| Compound | Space group | Case | Theory | Substitution energy E_sub [eV] |
|---|---|---|---|---|
| BiPdTi6 | #200 | bismuth-site antimony (Sb_Bi), 1 in every 4 substituted | PBEsol | -1.11 |